Calculated properties

With LDA, we obtain for Mo2As2P (Cm) (remark: doubtful: it includes the strain energy of another functional's geometry) a formation energy per atom of -0.3 eV/atom. With HSE06, we obtain for ScPd₂Sb (Fm3̄m) a formation energy per atom of -1.1 eV/atom. With HSE06, we obtain for AsSb₂Te₄ (R3̄m) (remark: doubtful: it includes the strain energy of another functional's geometry) a formation energy per atom of 0.0 eV/atom. Calculations on ordered CuIn₀.₅Al₀.₅Se₂ (Ama2) with PBEsol yield a formation energy per atom of -0.5 eV/atom. With LDA, we obtain for Pb₇SnSe₈ (Fm3̄m) (remark: doubtful: it includes the strain energy of another functional's geometry) a formation energy per atom of -0.5 eV/atom. With PBEsol, we obtain for SnPtS₄ (P4̄m2) a formation energy per atom of -0.5 eV/atom. Calculations on TiV₂C₂ (Immm) with PET-MAD-S 1.6 (machine-learned potential) yield a formation energy per atom of -0.8 eV/atom. Calculations on PtTeSe (P3̄m1) with rMS-RPBEl (remark: doubtful: it includes the strain energy of another functional's geometry) yield a formation energy per atom of -0.3 eV/atom. With HSE06, we obtain for Cs2NaMnClF5 (I4mm) a formation energy per atom of -2.7 eV/atom. With PBEsol, we obtain for MgZnPbMnO₆ (R3) a formation energy per atom of -1.6 eV/atom. Calculations on ordered TiW₀.₅Mo₀.₅Se₄ (Cm) with rVV10 yield a formation energy per atom of -0.7 eV/atom. Calculations on XeF₂ (I4/mmm) with HSE06+D3(BJ) (remark: doubtful: it includes the strain energy of another functional's geometry) yield a formation energy per atom of -0.5 eV/atom. As measured, it has a formation enthalpy of -164 kJ/mol (solid, 298 K). Calculations on WSi2 (Cmcm) with WC (remark: doubtful: it includes the strain energy of another functional's geometry) yield a formation energy per atom of -0.1 eV/atom. As measured, WSi2 (I4/mmm) has a formation enthalpy of -91.8 kJ/mol. Calculations on InNbF8 (Amm2) with LDA (remark: doubtful: it includes the strain energy of another functional's geometry) yield a formation energy per atom of -3.0 eV/atom. With SOGGA, we obtain for ordered Ba₀.₅Sr₀.₅PbTe₂ (P2/m) a formation energy per atom of -1.0 eV/atom. With LAK, we obtain for Zr4InCdC2 (P-6m2) (remark: doubtful: it includes the strain energy of another functional's geometry) a formation energy per atom of -0.7 eV/atom.